Computed values

An O atom (bonded to 2 Ga and 1 Zn; 3.91 Å from the defect) at an O vacancy holding one H (charge -1; as H on metal; the missing O was bonded to 3 Ga; nearest metals Ga at 1.5 Å, Ga at 1.7 Å, Ga at 2.1 Å, Zn at 3.6 Å and Ga at 3.6 Å) in amorphous Ga-Zn oxide (Ga:Zn = 2:1) was studied in HSE06 on r²SCAN geometries (remark: such values missed their lab check; a learned potential made the glass; metals trap two of the electrons), where its ¹⁷O C_Q equals 5.24 MHz.

An O atom (bonded to 2 In and 2 Zn; 3.90 Å from the defect) (the lower in coupling of 2 such) at an O vacancy with one H 4.1 Å away (charge -1; as H on metal; the missing O was bonded to 1 In and 3 Zn; the metals nearest to the vacant site are In at 1.4 Å, Zn at 1.8 Å, Zn at 2.1 Å, Zn at 2.7 Å and Zn at 3.3 Å) in amorphous In-Zn-O with In:Zn = 1:3 was studied in DFT-r2SCAN (remark: such values missed their lab check; a learned potential made the glass; it may ionize in a larger cell; metals trap two of the electrons, and in HSE06 such forms are almost never as stable as charge +1; the sign means little, as η is near 1), where its ¹⁷O C_Q equals -2.63 MHz and its asymmetry ηQ of the quadrupole coupling tensor equals 0.98.

Within DFT-r2SCAN, an O atom (bonded to 2 In and 2 Zn at 1.95 to 2.25 Å) in amorphous In-Zn oxide (In:Zn = 1:5) (defect-free, quenched sample 6) (remark: such values missed their lab check; a learned potential made the glass; the sign means little, as η is near 1) is found to have a ¹⁷O C_Q of -2.18 MHz and an asymmetry ηQ of the quadrupole coupling tensor of 0.98.

Within DFT-r2SCAN, an O atom (bonded to 2 In and 1 Ga; 2.55 Å from the defect) at an O vacancy holding two H (charge 0; as two H on metals; the missing O was bonded to 3 In and 1 Zn; nearest metals In at 2.1 Å, In at 2.1 Å, Zn at 2.3 Å, In at 2.5 Å and Zn at 2.9 Å) in amorphous phase of In-Ga-Zn-O with 3:1:1 cation stoichiometry (remark: such values missed their lab check; a learned potential made the glass) is found to have a ¹⁷O C_Q of 4.98 MHz and an asymmetry ηQ of the quadrupole coupling tensor of 0.52.

An O atom (bonded to 4 In; 2.86 Å from the defect) at an O vacancy (charge +2; the missing O was bonded to 4 In; nearest metals In at 2.2 Å, In at 2.4 Å, In at 2.7 Å, In at 2.7 Å and In at 3.3 Å) in amorphous In-Ga oxide (In:Ga = 3:1) was studied in HSE06 on r²SCAN geometries (remark: such values missed their lab check; a learned potential made the glass; includes a lasting rearrangement of the glass), where its ¹⁷O C_Q equals 1.68 MHz.

Within DFT-r2SCAN, an O atom (bonded to 3 Ga at 1.84 to 2.01 Å) in amorphous Ga2O3 (defect-free, quenched sample 7) (remark: such values missed their lab check; a learned potential made the glass) is found to have a ¹⁷O C_Q of 6.67 MHz and an asymmetry ηQ of the quadrupole coupling tensor of 0.70.

Within DFT-r2SCAN, an O atom (bonded to 2 Ga and 1 Zn at 1.83 to 1.95 Å) in amorphous phase of In-Ga-Zn-O with 1:2:1 cation stoichiometry (defect-free, quenched sample 5) (remark: such values missed their lab check; a learned potential made the glass) is found to have a ¹⁷O C_Q of 4.68 MHz and an asymmetry ηQ of the quadrupole coupling tensor of 0.55.

Within HSE06 on r²SCAN geometries, an O atom (bonded to 1 In and 2 Zn; 3.54 Å from the defect) at interstitial H (charge -1; as a hydroxyl; nearest metals Ga at 2.3 Å, Zn at 2.5 Å, Ga at 2.5 Å, Ga at 2.8 Å and Zn at 3.0 Å) in amorphous phase of In-Ga-Zn-O with 1:1:2 cation stoichiometry (remark: such values missed their lab check; a learned potential made the glass; metals trap two of the electrons, and in HSE06 such forms are almost never as stable as charge +1; includes a lasting rearrangement of the glass) is found to have a ¹⁷O C_Q of 4.37 MHz.

Within HSE06 on r²SCAN geometries, an O atom (bonded to 2 Ga and 1 Zn; to 1 In, 2 Ga and 1 Zn without the defect; 1.68 Å from the defect) at interstitial H (charge +1; as a hydroxyl; nearest metals Ga at 2.4 Å, Ga at 2.6 Å, Ga at 2.6 Å, In at 2.6 Å and In at 2.9 Å) in amorphous In-Ga-Zn oxide (In:Ga:Zn = 3:2:1) (remark: such values missed their lab check; a learned potential made the glass; the sign means little, as η is near 1) is found to have a ¹⁷O C_Q of -3.65 MHz.

An O atom (bonded to 1 Ga and 3 Zn; 3.12 Å from the defect) at an O vacancy holding one H (charge -1; as H on metal; the missing O was bonded to 2 Ga and 1 Zn; nearest metals Ga at 1.4 Å, Ga at 1.6 Å, Zn at 1.7 Å, Zn at 3.2 Å and Zn at 3.3 Å) in amorphous Ga-Zn-O with Ga:Zn = 1:5 was studied in HSE06 on r²SCAN geometries (remark: such values missed their lab check; a learned potential made the glass; it may ionize in a larger cell; metals trap two of the electrons, and in HSE06 such forms are almost never as stable as charge +1), where its ¹⁷O C_Q equals 1.55 MHz.

An O atom (bonded to 1 Ga and 3 Zn; 2.02 Å from the defect) at an O vacancy (charge +2; the missing O was bonded to 2 In and 2 Zn; nearest metals Zn at 1.8 Å, Zn at 2.0 Å, In at 2.4 Å, In at 2.4 Å and Ga at 3.1 Å) in amorphous phase of In-Ga-Zn-O with 5:1:3 cation stoichiometry was studied in LAK on r²SCAN geometries (remark: such values missed their lab check; a learned potential made the glass; includes a lasting rearrangement of the glass), where its ¹⁷O C_Q equals -2.53 MHz.

Within DFT-r2SCAN, an O atom (bonded to 2 In and 1 Ga; 3.45 Å from the defect) at interstitial H (charge +1; as a hydroxyl; nearest metals In at 2.3 Å, Ga at 2.4 Å, Ga at 2.7 Å, In at 3.0 Å and In at 3.2 Å) in amorphous In-Ga oxide (In:Ga = 2:1) (remark: such values missed their lab check; a learned potential made the glass) is found to have a ¹⁷O C_Q of 6.02 MHz and an asymmetry ηQ of the quadrupole coupling tensor of 0.73.

An O atom (bonded to 2 Ga and 1 Zn; 2.95 Å from the defect) at interstitial H (charge -1; as H on metal; nearest metals Ga at 1.6 Å, Zn at 2.0 Å, Ga at 3.1 Å, Zn at 3.1 Å and Zn at 3.2 Å) in amorphous Ga-Zn-O with Ga:Zn = 5:1 was studied in DFT-r2SCAN (remark: such values missed their lab check; a learned potential made the glass; usually not the lowest form at this charge; includes a lasting rearrangement of the glass), where its ¹⁷O C_Q equals 4.40 MHz and its asymmetry ηQ of the quadrupole coupling tensor equals 0.69.

Within HSE06 on r²SCAN geometries, an O atom (bonded to 1 Ga and 3 Zn at 1.91 to 2.04 Å) in amorphous Ga-Zn-O with Ga:Zn = 1:1 (defect-free, quenched sample 3) (remark: such values missed their lab check; a learned potential made the glass) is found to have a ¹⁷O C_Q of -1.97 MHz.

An O atom (bonded to 4 Zn at 1.91 to 2.07 Å) in amorphous phase of In-Ga-Zn-O with 2:1:3 cation stoichiometry (defect-free, quenched sample 4) was studied in DFT-r2SCAN (remark: such values missed their lab check; a learned potential made the glass; the sign means little, as η is near 1), where its ¹⁷O C_Q equals -1.43 MHz and its asymmetry ηQ of the quadrupole coupling tensor equals 0.90.

An O atom (bonded to 1 Ga and 2 Zn; to 1 Ga and 3 Zn without the defect; 3.22 Å from the defect) at an O vacancy holding two H (charge +2; as one H on metal and a hydroxyl; the missing O was bonded to 4 Zn; nearest metals Zn at 1.8 Å, Zn at 1.9 Å, Zn at 2.1 Å, Zn at 2.4 Å and Zn at 3.4 Å) in amorphous Ga-Zn-O with Ga:Zn = 1:2 was studied in LAK on r²SCAN geometries (remark: such values missed their lab check; a learned potential made the glass), where its ¹⁷O C_Q equals 4.33 MHz.

An O atom (bonded to 3 Ga at 1.86 to 1.95 Å) (the lower in coupling of 2 such) in amorphous In-Ga oxide (In:Ga = 1:5) (defect-free, quenched sample 7) was studied in DFT-r2SCAN (remark: such values missed their lab check; a learned potential made the glass), where its ¹⁷O C_Q equals 4.95 MHz and its asymmetry ηQ of the quadrupole coupling tensor equals 0.77.

Within DFT-r2SCAN, an O atom (bonded to 1 In, 1 Ga and 2 Zn; 2.64 Å from the defect) at an O vacancy holding two H (charge 0; as two H on metals; the missing O was bonded to 3 In and 1 Zn; nearest metals Zn at 2.3 Å, In at 2.3 Å, In at 2.4 Å, In at 2.5 Å and In at 3.0 Å) in amorphous phase of In-Ga-Zn-O with 1:3:6 cation stoichiometry (remark: such values missed their lab check; a learned potential made the glass) is found to have a ¹⁷O C_Q of -1.29 MHz and an asymmetry ηQ of the quadrupole coupling tensor of 0.00.

Within HSE06 on r²SCAN geometries, an O atom (bonded to 4 In; 3.42 Å from the defect) at interstitial H (charge -1; as H on metal; nearest metals In at 1.8 Å, In at 3.1 Å, In at 3.4 Å, In at 3.5 Å and In at 3.5 Å) in amorphous In-Ga-Zn oxide (In:Ga:Zn = 4:1:1) (remark: such values missed their lab check; a learned potential made the glass; usually not the lowest form at this charge) is found to have a ¹⁷O C_Q of 3.81 MHz.

An O atom (bonded to 1 In and 2 Ga; 2.60 Å from the defect) at an O vacancy holding two H (charge 0; as two H on metals; the missing O was bonded to 2 In and 1 Ga; nearest metals Ga at 1.7 Å, In at 2.2 Å, In at 2.2 Å, In at 3.6 Å and Ga at 3.7 Å) in amorphous In-Ga-O with In:Ga = 1:1 was studied in DFT-r2SCAN (remark: such values missed their lab check; a learned potential made the glass), where its ¹⁷O C_Q equals 5.60 MHz and its asymmetry ηQ of the quadrupole coupling tensor equals 0.51.

An O atom (bonded to 3 In; 2.91 Å from the defect) at interstitial H (charge +1; as a hydroxyl; nearest metals In at 2.6 Å, Zn at 2.6 Å, In at 2.6 Å, In at 2.7 Å and In at 3.2 Å) in amorphous In-Zn-O with In:Zn = 1:1 was studied in HSE06 on r²SCAN geometries (remark: such values missed their lab check; a learned potential made the glass), where its ¹⁷O C_Q equals 5.90 MHz.

An O atom (bonded to 2 In and 2 Zn; 3.30 Å from the defect) at an O vacancy holding one H (charge +1; as H on metal; the missing O was bonded to 3 In; nearest metals In at 2.1 Å, In at 2.2 Å, In at 2.5 Å, Zn at 3.1 Å and Zn at 3.1 Å) in amorphous In-Zn-O with In:Zn = 2:1 was studied in HSE06 on r²SCAN geometries (remark: such values missed their lab check; a learned potential made the glass), where its ¹⁷O C_Q equals -2.58 MHz.

Within DFT-r2SCAN, an O atom (bonded to 4 Zn at 1.91 to 2.07 Å) in amorphous In-Zn-O with In:Zn = 1:2 (defect-free, quenched sample 6) (remark: such values missed their lab check; a learned potential made the glass) is found to have a ¹⁷O C_Q of 2.04 MHz and an asymmetry ηQ of the quadrupole coupling tensor of 0.38.

An O atom (bonded to 1 In, 1 Ga and 1 Zn; 2.71 Å from the defect) at an O vacancy holding one H (charge -1; as H on metal; the missing O was bonded to 2 Ga and 1 Zn; nearest metals Ga at 1.5 Å, Ga at 1.5 Å, Zn at 2.1 Å, Zn at 3.5 Å and Zn at 3.6 Å) in amorphous phase of In-Ga-Zn-O with 1:4:1 cation stoichiometry was studied in HSE06 on r²SCAN geometries (remark: such values missed their lab check; a learned potential made the glass; metals trap two of the electrons, and in HSE06 such forms are almost never as stable as charge +1), where its ¹⁷O C_Q equals -5.33 MHz.

An O atom (bonded to 4 Zn; 3.47 Å from the defect) at an O vacancy (charge 0; the missing O was bonded to 3 Zn; nearest metals Zn at 1.6 Å, Zn at 1.7 Å, Zn at 2.1 Å, Zn at 3.0 Å and Zn at 3.0 Å) in amorphous In-Ga-Zn oxide (In:Ga:Zn = 1:1:4) was studied in LAK on r²SCAN geometries (remark: such values missed their lab check; a learned potential made the glass), where its ¹⁷O C_Q equals 1.53 MHz.

An O atom (bonded to 3 In; 3.09 Å from the defect) at interstitial H (charge +1; as a hydroxyl; nearest metals Ga at 2.3 Å, Ga at 2.4 Å, In at 2.5 Å, Ga at 3.0 Å and In at 3.0 Å) in amorphous In-Ga-O with In:Ga = 1:2 was studied in HSE06 on r²SCAN geometries (remark: such values missed their lab check; a learned potential made the glass), where its ¹⁷O C_Q equals 5.31 MHz.

Within HSE06 on r²SCAN geometries, an O atom (bonded to 2 Ga and 2 Zn at 1.89 to 2.32 Å) in amorphous phase of In-Ga-Zn-O with 1:3:2 cation stoichiometry (defect-free, quenched sample 6) (remark: such values missed their lab check; a learned potential made the glass) is found to have a ¹⁷O C_Q of 3.35 MHz.

An O atom (bonded to 3 In and 1 Ga at 1.88 to 2.23 Å) in amorphous In-Ga-Zn oxide (In:Ga:Zn = 2:1:1) (defect-free, quenched sample 8) was studied in DFT-r2SCAN (remark: such values missed their lab check; a learned potential made the glass), where its ¹⁷O C_Q equals 1.53 MHz and its asymmetry ηQ of the quadrupole coupling tensor equals 0.39.

An O atom (bonded to 2 In and 2 Zn; 3.15 Å from the defect) at interstitial H (charge +1; as a hydroxyl; nearest metals Zn at 2.4 Å, In at 2.6 Å, Zn at 2.7 Å, In at 2.7 Å and In at 2.8 Å) in amorphous In-Zn-O with In:Zn = 5:1 was studied in LAK on r²SCAN geometries (remark: such values missed their lab check; a learned potential made the glass; the sign means little, as η is near 1), where its ¹⁷O C_Q equals 2.33 MHz.

Within LAK on r²SCAN geometries, an O atom (bonded to 3 In; 3.57 Å from the defect) at an O vacancy (charge 0; the missing O was bonded to 2 In and 1 Ga; nearest metals Ga at 1.5 Å, In at 1.7 Å, In at 2.5 Å, Ga at 2.8 Å and Zn at 3.1 Å) in amorphous In-Ga-Zn oxide (In:Ga:Zn = 2:3:1) (remark: such values missed their lab check; a learned potential made the glass) is found to have a ¹⁷O C_Q of 5.57 MHz.

Within LAK on r²SCAN geometries, an O atom (bonded to 3 In and 1 Ga; 2.96 Å from the defect) at an O vacancy (charge 0; the missing O was bonded to 2 In and 1 Ga; nearest metals In at 1.5 Å, In at 2.0 Å, Ga at 2.1 Å, Ga at 3.2 Å and Zn at 3.4 Å) in amorphous phase of In-Ga-Zn-O with 2:1:2 cation stoichiometry (remark: such values missed their lab check; a learned potential made the glass) is found to have a ¹⁷O C_Q of 2.43 MHz.

An O atom (bonded to 3 In; to 4 In without the defect; 3.94 Å from the defect) at two interstitial H from a split H2 (charge 0; as one H on metal and a hydroxyl; the metals nearest to either H are In at 1.9 Å, In at 2.1 Å, In at 2.6 Å, In at 2.6 Å and In at 3.1 Å) in amorphous In2O3 was studied in HSE06 on r²SCAN geometries (remark: such values missed their lab check; a learned potential made the glass; includes a lasting rearrangement of the glass), where its ¹⁷O C_Q equals 5.42 MHz.